Calculated properties

Calculations on an O vacancy near the interface of amorphous La2O3 on amorphous SiO2 (4.0 Å into the amorphous La2O3 from interface 2, at a site bonded to 4 La) with HISS (remark: one site in one model; a metastable level in HSE06; not converged with the cell's size; the same calculation in HSE06 missed its lab check) yield a (+1/0) charge transition level above the VBM of amorphous La2O3 of 4.34 eV.